Task: estimate the hybrid DFT (HSE06) result for Mn₃O₆Sr (Cc).
Answer: calculated band gap 2.2 eV

Q: What does hybrid DFT (HSE06) give for N₈Na₃Pa₃U (R3̄m)?
A: The calculated band gap is 3.2 eV.

Q: What does GW (G₀W₀@r²SCAN) give for BaW2TeO9 (P21)?
A: The calculated band gap is 5.3 eV.

Task: estimate the hybrid DFT (HSE06) result for Ce₄O₄Se₄Ti (C2/m).
Answer: calculated band gap 0.8 eV

Q: What does hybrid DFT (HSE06) give for monazite EuO₄P?
A: The calculated band gap is 2.9 eV.

Task: estimate the hybrid DFT (HSE06) result for Ba3SrCo4O12 (Pm).
Answer: calculated band gap 2.8 eV

Task: estimate the hybrid DFT (HSE06) result for CeCoLi₂O₄ (I4̄2m).
Answer: calculated band gap 2.5 eV

Task: estimate the hybrid DFT (HSE06) result for ScMnRuH6 (F-43m).
Answer: calculated band gap 0.0 eV

Task: estimate the hybrid DFT (HSE06) result for LiS₃TlU (Cmcm).
Answer: calculated band gap 2.1 eV

Task: estimate the hybrid DFT (HSE06) result for CH₄EuNaO₇P₂ (P2₁/c).
Answer: calculated band gap 3.2 eV

Q: What does hybrid DFT (HSE06) give for C₁₄H₁₄CdCl₂N₂O (P1̄)?
A: The calculated band gap is 2.7 eV.

Q: What does hybrid DFT (HSE06) give for Rb2UO2Cl4 (C2/m)?
A: The calculated band gap is 4.0 eV.